Computed values

Calculations on InTlNSb in P3m1, No. 156 with r2SCAN+rVV10 (remark: doubtful: it includes the strain energy of another functional's geometry) yield a formation energy per atom of 0.17 eV atom⁻¹. Calculations on In₆PAs₅ in Cm, No. 8 with DFT-LDA (remark: doubtful: it includes the strain energy of another functional's geometry) yield a formation energy per atom of -0.20 eV atom⁻¹. Calculations on BaClI in F-43m, No. 216 with DFT (PBEsol) yield a formation energy per atom of -2.22 eV atom⁻¹. With revPBE+D3(BJ), we obtain for PbCdI₄ in P3m1, No. 156 a formation energy per atom of -0.93 eV atom⁻¹. With SevenNet-l3i5 (machine-learned potential), we obtain for Ru5Mo in P-3m1 a formation energy per atom of 0.04 eV atom⁻¹. Calculations on SnPb₂Ge₃ in I-4m2, No. 119 with DFT (PBEsol) yield a formation energy per atom of 0.21 eV atom⁻¹. Calculations on KAgMnO₂ in Ama2, No. 40 with PBE+U yield a formation energy per atom of -1.26 eV atom⁻¹. With DFT (r2SCAN), we obtain for Hf₂RuNiSi₂ in R-3m, No. 166 (remark: doubtful: it includes the strain energy of another functional's geometry) a formation energy per atom of -0.37 eV atom⁻¹. Calculations on Mg₂GeZn₂O₅ in R3m, No. 160 with DFT (PBE) yield a formation energy per atom of -1.74 eV atom⁻¹. With rSCAN, we obtain for Li6CdCl8 in Fm-3m (remark: doubtful: it includes the strain energy of another functional's geometry) a formation energy per atom of -1.91 eV atom⁻¹. Calculations on ZrNbAg₂ in Amm2, No. 38 with DFT (PBEsol) (remark: doubtful: it includes the strain energy of another functional's geometry) yield a formation energy per atom of 0.13 eV atom⁻¹. Calculations on BeGeBi2 in R3m with MACE-MPA-0 (machine-learned potential) yield a formation energy per atom of 0.28 eV atom⁻¹. With optB88-vdW, we obtain for Ag2ZnSiH8 in P3m1 (remark: doubtful: it includes the strain energy of another functional's geometry) a formation energy per atom of 0.38 eV atom⁻¹. Calculations on Mo₆AlSi in Pm-3, No. 200 with PET-MAD-S 1.6 (machine-learned potential) yield a formation energy per atom of -0.29 eV atom⁻¹. Calculations on a sheet of W3Se5S with DFT (PBE) yield a formation energy per atom of -0.61 eV atom⁻¹. Calculations on In3P2As in Cc with DFT (PBE) (remark: doubtful: it includes the strain energy of another functional's geometry) yield a formation energy per atom of -0.23 eV atom⁻¹.